HNMe2 adsorbed on hydroxylated α-Al2O3(0001), with 5.1 terminal OH and 5.1 bridging OH per nm², coverage 0.73 × 10¹⁴ cm⁻², molecular state by HSE06-D3//r²SCAN+rVV10 (remark: not checked against measurements; at best metastable, as a reacted form is lower in r2SCAN+rVV10; a bond of the surface opens) -> adsorption energy (negative if bound) -1.30 eV
H₂O(ad) on an Ir(211) slab preloaded with 1.6 C5H4Et groups per nm², slab cell with a surface area of 1.82 nm² by RPBE//rev-vdW-DF2 (remark: the same calculation in rev-vdW-DF2 missed its lab check on clean surfaces) -> adsorption energy (negative if bound) -0.16 eV
Ni(acac)2 adsorbed on Ni/Si-terminated NiSi(111) precovered with 2.6 N(CH3)2 per nm², 1.54 nm² cell, acac: acetylacetonate by optB88-vdW//rev-vdW-DF2 (remark: the same calculation in rev-vdW-DF2 missed its lab check on clean surfaces; the layer rearranges into a higher form than its reference, and a lower one may exist; an adsorbed state may be short-lived) -> adsorption energy (negative if bound) -1.34 eV, change in adsorption energy from the clean surface (positive if weaker) 1.31 eV
Rh(CH₂CHCH₂)(CO)₂ adsorbate on Rh(100) by rev-vdW-DF2 (remark: this method missed its lab check) -> adsorption energy (negative if bound) -3.73 eV, formation energy (against Rh(s), CH4(g), H2O(g) and H2(g)) 3.94 eV
MoO₂F₂ adsorbed on Mo(110) with a precoverage of 7.1 CH₃ nm⁻², slab cell with a surface area of 1.12 nm² by rev-vdW-DF2 (remark: this method missed its lab check on clean surfaces) -> adsorption energy (negative if bound) -3.02 eV
adsorbed Cl atom on PtSi(011) (setting b < a < c) with Si termination and a precoverage of 3.8 CH₂CHCH₂ per nm², slab cell with a surface area of 1.58 nm² by r²SCAN+rVV10//rev-vdW-DF2 (remark: the same calculation in rev-vdW-DF2 missed its lab check on clean surfaces) -> adsorption energy (negative if bound) -3.64 eV, change in adsorption energy from the clean surface (positive if weaker) 0.36 eV
NH₃ adsorbed on Ru(0001) with a precoverage of 9.8 CO nm⁻², slab cell with a surface area of 1.02 nm² by rev-vdW-DF2 (remark: this method missed its lab check on clean surfaces) -> adsorption energy (negative if bound) -1.73 eV, change in adsorption energy from the clean surface (positive if weaker) -0.55 eV
Al(EtCp)I2 adsorbed on Al-terminated Ni2Al3(10-11) by r²SCAN+rVV10//rev-vdW-DF2 (remark: the same calculation in rev-vdW-DF2 missed its lab check; an adsorbate's ring lies on the surface, and has nearly left its metal; some starts fell apart, so it may be short-lived) -> adsorption energy (negative if bound) -2.86 eV, formation energy (against Al(s), CH4(g), HI(g) and H2(g)) 2.80 eV
RuO₄ adsorbed on GaN(0001) with NH₂ on 3/4 of the top Ga atoms and NH₃ on the remaining 1/4, coverage 0.95 × 10¹⁴ cm⁻², molecular state by rev-vdW-DF2//r²SCAN+rVV10 (remark: not checked against measurements; the gap nearly closes, so it's sensitive to the cell and method; the slab has an unscreened polarization field) -> adsorption energy (negative if bound) -0.35 eV
ZnEt2 adsorbed on β-Si3N4(10-10) with 4.5 NH2 and 4.5 NH per nm², coverage 0.76 × 10¹⁴ cm⁻², molecular state by HSE06-D3//r²SCAN+rVV10 (remark: not checked against measurements) -> adsorption energy (negative if bound) -1.17 eV
adsorbed SF₄ on a bare monoclinic HfO₂ (1̄11) surface, coverage 0.76 × 10¹⁴ cm⁻², molecular state by rev-vdW-DF2//r²SCAN+rVV10 (remark: not checked against measurements; at best metastable, as a reacted form is lower in r2SCAN+rVV10) -> adsorption energy (negative if bound) -0.81 eV
H2 adsorbed on Si-terminated tetragonal MoSi2(112) precovered with 8.1 Cl per nm², 1.24 nm² cell by rev-vdW-DF2 (remark: this method missed its lab check on clean surfaces; the surface itself rearranges; the layer rearranges into a lower form than its reference; may include a further rebuilding of the surface) -> adsorption energy (negative if bound) -0.07 eV, change in adsorption energy from the clean surface (positive if weaker) 0.00 eV